First-principles data

- ZrPt2In7 (space group I4/mmm): r2SCAN meta-GGA C11 151 GPa, C12 60.9 GPa, C13 74.5 GPa, C33 151 GPa, C44 36.5 GPa, C66 34.0 GPa